Simulation summary

Within DFT-r2SCAN, Fe3Al2N3 (P-3m1, trigonal) is found to have a max. atomic moment of 2.89 Bohr magnetons, a magnetic polarization J of 0.00 T, a magnitude of the spin polarization at the Fermi level of 0.00 % and an energy by which FM order is favored over the best competing order of -9 meV per magnetic atom.
Within DFT-r2SCAN, CsTi2As2O (I4/mcm, tetragonal) (remark: the magnetic order is undecided) is found to have a max. atomic moment of 0.10 Bohr magnetons, a magnetic polarization J of 0.03 T, a magnitude of the spin polarization at the Fermi level of 32 % and an energy by which FM order is favored over the best competing order of 1 meV per magnetic atom.